{"compound": "molybdenum aluminum silicide MoAlSi", "space_group": "P3212", "system": "Zn_Al defect, 1/9 substitution", "method": "PBEsol", "density of states within about 0.4 eV of the Fermi level [states/eV per atom]": 0.430}
{"compound": "hafnium tantalum niobium carbide HfTaNbC3", "space_group": "I4mm", "system": "Sn_Nb defect, 1/5 substitution", "method": "r2SCAN", "lattice constant a [Å]": 3.215, "lattice constant c [Å]": 13.59, "mean distance from the doped site to its 6 nearest neighbours [Å]": 2.295, "change in volume per atom [%]": 1.188}
{"compound": "ordered Sc0.75In0.25N", "space_group": "R-3m", "system": "O_N defect (next to 3 In and 3 Sc), 1/16 substitution", "method": "LDA", "remark": "doubtful: it includes the strain energy of another functional's geometry", "substitution energy [eV]": -2.8}
{"compound": "HfTiO4", "space_group": "I-4m2", "system": "(100) surface, 7.8 Å film", "method": "HSE06", "calculated smallest direct gap [eV]": 4.901}